Simulation summary

Task: estimate the PBEsol result for the band of the Mo-O stretch of O bonded to Hf and Mo (mixed with the wag of NH2 bonded to two Hf; one mode per cell) at the reacting site after the step N-H* + MoO2Cl2 → N-MoO2Cl* + HCl on aminated monoclinic-phase HfO2(001) surface with 3.8 nm⁻² bridging NH2 plus 3.8 nm⁻² bridging OH (computational cell 1.1 nm² in area) (remark: the product may have lower forms).
Answer: d_avg of the bonds involved in the stretching mode 1.796 Å